{"compound": "divanadium nitride", "space_group": "P3̄1m", "system": "Co atom occupying a vanadium lattice site", "method": "PBEsol on r2SCAN geometries", "atomic magnetic moment of cobalt [μB]": 0.0}
{"compound": "PtAl", "space_group": "P213", "system": "free-standing 1.13 nm thick (111) film, 16 atomic layers, unlike faces with the top one Pt-terminated and cut 0.87 Å above the next Al layer, 300 K, current along [1-21]", "method": "PBEsol on rescaled r2SCAN geometries", "remark": "not checked against measurements", "ballistic electrical conductance per unit width with a rigid -0.2 eV shift of the Fermi level [G₀/nm]": 3.51, "ballistic electrical conductance per unit width with a rigid -0.1 eV shift of the Fermi level [G₀/nm]": 3.31, "ballistic electrical conductance per unit width with a rigid +0.1 eV shift of the Fermi level [G₀/nm]": 3.78, "ballistic electrical conductance per unit width with a rigid +0.2 eV shift of the Fermi level [G₀/nm]": 3.19}
{"compound": "aqueous cleavage of the Si-C bond of SiF-CH2 at a corner of the cage Si4(CH2)6, whose other corners bear H (a cluster model of SiC) by HF", "system": "3 further explicit waters, etchant at 1 mol/L, associative path", "method": "LC-ωPBE-D3(BJ)/SMD//B3LYP-D4", "remark": "this method missed its lab check; in ωB97M-V/SMD it lies below a neighboring minimum, so is no barrier from that side; a structure keeps a stray imaginary mode", "relative Gibbs free energy of TS1 (Si-F bond forming and 2 H transfers, 25 °C, separated reactants set to zero) [kJ/mol]": 134.8}
{"compound": "Al(CH3)2Cl adsorbed on Al-terminated θ-CuAl2(001) precovered with 8.2 Cl per nm²", "system": "1.46 nm² cell", "method": "optB88-vdW//rev-vdW-DF2", "remark": "the same calculation in rev-vdW-DF2 missed its lab check on clean surfaces; the surface itself rearranges", "chemisorption or physisorption energy (negative if bound) [eV]": -0.59}